DFT results

Within optB88-vdW//rev-vdW-DF2, Al(dmap)(CH3) adsorbed on Al-terminated θ-CuAl2(001) (dmap: 1-dimethylamino-2-propoxide) (remark: the same calculation in rev-vdW-DF2 missed its lab check) is found to have a reaction energy of formation from solid aluminum and the gases CH$_{4}$, H$_{2}$O, NH$_{3}$ and H$_{2}$ of 1.92 eV.
Y-doped 180° (100) domain wall (Y on the Hf site) in the polar orthorhombic Pca2_1 phase of HfO$_{2}$ (tetragonal mode in phase across the wall, in-register polar layers, -1 charge state, defect position (0.5, 0, 0.5) in nonpolar parent cell units, one defect every 51 Å² of wall, non-crossing wall motion (O within its cation tetrahedron)) was studied in PBEsol on r2SCAN+rVV10 geometries (remark: not checked against measurements; depends on the cell's width), where its DW migration barrier, defect-free, same wall area equals 0.321 eV.
Within RPBE//rev-vdW-DF2, acac(ads) + NH$_{3}$(ads) → Hacac(ads) + NH$_{2}$(ads) on Ir(111) (Hacac: acetylacetone (enol), acac: acetylacetonate) is found to have an activation energy E$_{a}$ (reference: reactants adsorbed separately) of 1.31 eV.
An O atom (bonded to 2 In and 1 Zn; 3.95 Å from the defect) at interstitial H (charge -1; as a hydroxyl; nearest metals In at 2.4 Å, In at 2.5 Å, Zn at 2.6 Å, Zn at 2.8 Å and Ga at 3.1 Å) in amorphous InGaZnO4 of low density (5.24 g/cm³) was studied in LAK on r2SCAN geometries (remark: such values missed their lab check; a learned potential made the glass; metals trap two of the electrons, and in HSE06 such forms are almost never as stable as charge +1; includes a lasting rearrangement of the glass), where its ¹⁷O NMR quadrupolar coupling parameter C_Q equals 5.38 MHz.
wurtzite AlN with Ca on 16.7% of the cation sites and Hf on 16.7% of the cation sites (stress-free, one quasi-random Al32Ca8Hf8N48 cell, single domain) was studied in PBEsol (remark: not checked against measurements), where its second-order elastic constant C11 equals 259 GPa, its second-order elastic constant C12 equals 129 GPa, its second-order elastic constant C13 equals 114 GPa, its second-order elastic constant C33 equals 205 GPa and its second-order elastic constant C44 equals 77 GPa.
Within LC-ωPBE-D3(BJ)/SMD//B3LYP-D4 with no outer waters and a literature proton hydration energy, the proton dissociation step [Y(NH$_{3}$)(H$_{2}$O)$_{7}$]^3+ <=> [Y(NH$_{3}$)(OH)(H$_{2}$O)$_{6}$]^2+ + H^+ in water (remark: the same calculation in ωB97M-V/SMD missed its lab check; the method's mean absolute error on like measurements is 4.1 log units) is found to have an ionisation constant pKa at 25 °C of 10.4.
electron-impact cracking of TiCl$_{3}$(NH$_{2}$) gas to TiCl$_{3}$⁺ + NH$_{2}$ + 2e⁻ was studied in ωB97M-V//ωB97X-D3(BJ) (remark: not checked against measurements), where its thermodynamic threshold energy at 0 K equals 12.38 eV.
Within transition-state theory on RPBE//r2SCAN+rVV10, the reaction C5H5* → C5H4* + H* (ligand's decomposition on a metal; following CpH → C5H5* + H) on clean (111) surface of Rh (lateral cell area of 0.99 nm²) (remark: its electronic state is in doubt; r2SCAN+rVV10's magnetism here may be an artefact) is found to have a log₁₀ of the first-order rate constant for barrier crossing at 100 °C, in s⁻¹ of -0.9, a log₁₀ of the first-order rate constant for barrier crossing at 200 °C, in s⁻¹ of 2.1, a log₁₀ of the first-order rate constant for barrier crossing at 300 °C, in s⁻¹ of 4.0 and a log₁₀ of the first-order rate constant for barrier crossing at 400 °C, in s⁻¹ of 5.4.
The band of the rock of SiH3 bonded to O (2 modes per cell) at the reacting site before the step O-H* + O-SiH3* → (O)2SiH2* + H2 (earlier: SiH3(NiPr2) binds at O-H and loses NiPr2 as HNiPr2) on amorphous SiO$_{2}$ with a surface OH density of 4.1 nm⁻² (A$_{cell}$ = 1.5 nm²) was studied in r2SCAN+rVV10 (remark: such values missed their lab check in r2SCAN+rVV10; one small patch, and a learned potential made the glass; less sure, as it couples to atoms that were held), where its harmonic wavenumber of the lowest mode in the band equals 728 1/cm, its highest harmonic frequency in the band equals 747 1/cm, its harmonic frequency ω seen with the IR field perpendicular to the surface plane equals 735 1/cm and its IR frequency in the harmonic approximation, with the E-field along the surface equals 742 1/cm.
Within r2SCAN+rVV10, SiMe2(NMe2)2 adsorbed on bare Mo(110) (molecular adsorption, coverage 0.89 nm⁻²) (remark: at best metastable, as a reacted form is lower in r2SCAN+rVV10) is found to have a surface distortion energy of 0.20 eV, a ΔE$_{def}$ of the adsorbate of 0.78 eV, an interaction term of the adsorption energy, with adsorbate and surface in their deformed geometries of -2.78 eV and a nonlocal dispersion contribution to the adsorption energy of -0.94 eV.
Within r2SCAN + transition-state theory with r2SCAN vibrations, the Al adatom on Al/Pt-terminated fluorite PtAl2(110) (non-reconstructed surface) (remark: this method missed its lab check on pure metals' adatoms; this ideal face wouldn't be stable in equilibrium) is found to have a log10 D$_{defect}$ (cm²/s) at 300 °C, ∥ [-110] of -9.3.
Within HSE06, interstitial W in ZrSiO4 in I41/amd (with the pure elements as reservoirs) (remark: a lower state may be missing; an unsure finite-size correction; a hybrid suits this metal reservoir poorly; not checked against measurements) is found to have a charge-state +6 formation energy (E$_{F}$ at the VB maximum) of -10.39 eV.